Computed values

r2SCAN meta-GGA predicts that monoclinic IrSiSe (P2₁/c) has a band gap pressure coefficient of 14.9 meV/GPa, a computed volume deformation potential of the band gap aV of -2.32 eV, a computed volume deformation potential of the minimum direct band gap of -2.22 eV and a bulk modulus of 156 GPa.